Computed values

Crystal	Case	Method	Remark	²H quadrupole coupling constant C_Q [MHz]	Quadrupolar asymmetry
amorphous InGaZnO4 of low density (4.75 g/cm³)	H atom (neighbours In at 1.74 Å (which has 4 O); nearest O at 2.83 and 2.86 Å) at interstitial H (charge -1; as H on metal; nearest metals In at 1.7 Å, In at 3.0 Å, Ga at 3.2 Å, In at 3.3 Å and Zn at 3.6 Å)	LAK on r²SCAN geometries	such values missed their lab check, which had only other elements; a learned potential made the glass; usually not the lowest form at this charge	0.059	0.08